compound & system & method & remark & result \\
\hline
a-SiO$_{2}$ (4.1 OH/nm²) & reaction MoF6 → MoF5* + F* at a full inhibitor layer of acetylacetone (enol) (bound by Hacac → C5H7O2* + H*; 0.7 per nm²), 1.45 nm² periodic slab, gas held at 10 Pa & transition-state theory on r2SCAN+rVV10 & not checked against measurements; from a constrained structure, not a true saddle; one patch of a glass that a learned potential made; the slab has a lower form; with estimated vibrations & log10 of the first-order pre-exponential factor for reaction of the adsorbed species in s⁻¹ at 400 °C 12.4; lg(k/s⁻¹) for the reaction starting from the adsorbed state, 400 °C 6.4 \\
amorphous Al2O3 with 7.2 OH per nm² & reaction CoCp(CO)2 → Co(CO)2* + C5H5* (CoCp(CO)2 = dicarbonyl(cyclopentadienyl)cobalt), 1.11 nm² cell, gas at 10 Pa & transition-state theory on r2SCAN+rVV10 & this method missed its lab check on sticking probabilities; a higher saddle may lie on the way; includes a surface proton's move; one patch of a glass that a learned potential made; other bonds change too; the saddle covers only part of the step; the slab has a lower form; with estimated vibrations & log10 of the first-order pre-exponential factor for reaction of the adsorbed species in s⁻¹ at 250 °C 12.9; lg(k/s⁻¹) for the reaction starting from the adsorbed state, 250 °C -7.6 \\
NH$_{2}$/NH-terminated amorphous Si$_{3}$N$_{4}$ (4.3 NH$_{2}$/nm², 4.3 NH/nm²) & reaction [C4H7O2]* + HfCl4 → Cl* + [C4H7O2]HfCl3 at a full inhibitor layer of butanoic acid (bound by nPrCOOH + NH2* → C4H7O2* + NH3; 4.3 per nm²), 1.16 nm² periodic slab, gas held at 10 Pa & transition-state theory on r2SCAN+rVV10 & not checked against measurements; a higher saddle may lie on the way; an unconfirmed saddle; its edge-sharing tetrahedra may be unusually reactive; one patch of a glass that a learned potential made; the slab has a lower form; with estimated vibrations & log10 of the first-order pre-exponential factor for reaction of the adsorbed species in s⁻¹ at 250 °C 13.1; lg(k/s⁻¹) for the reaction starting from the adsorbed state, 250 °C -15.6 \\
Mo(110) (clean surface) & reaction Mo(NtBu)2(NMe2)2 → Mo(NtBu)(NMe2)2* + NtBu* (Mo(NtBu)2(NMe2)2 = bis(tert-butylimido)bis(dimethylamido)molybdenum) at a full inhibitor layer of aniline (bound by aniline → C6H6N* + ½ H2; 2.6 per nm²), 1.54 nm² periodic slab, gas held at 10 Pa & transition-state theory on r2SCAN+rVV10 & not checked against measurements; from a constrained structure, not a true saddle; its electronic state is in doubt; with estimated vibrations & log10 of the first-order pre-exponential factor for reaction of the adsorbed species in s⁻¹ at 250 °C 9.5; lg(k/s⁻¹) for the reaction starting from the adsorbed state, 250 °C -59.9 \\
Ru(0001) (clean surface) & reaction [C6H15O3Si]* + Ru(PhEt)(Et-chd) → [C6H15O3Si]Ru(PhEt)* + Et-chd (Ru(PhEt)(Et-chd) = (1-ethyl-1,4-cyclohexadiene)(ethylbenzene)ruthenium) at a full inhibitor layer of trimethoxy(propyl)silane (bound by Si(nPr)(OMe)3 → SiC6H15O3* + ½ H2; 1.9 per nm²), less one molecule per cell,, 1.57 nm² periodic slab, gas held at 10 Pa & transition-state theory on r2SCAN+rVV10 & not checked against measurements; from a constrained structure, not a true saddle; the constraint may raise the top; with estimated vibrations & log10 of the first-order pre-exponential factor for reaction of the adsorbed species in s⁻¹ at 250 °C 13.1; lg(k/s⁻¹) for the reaction starting from the adsorbed state, 250 °C -24.8 \\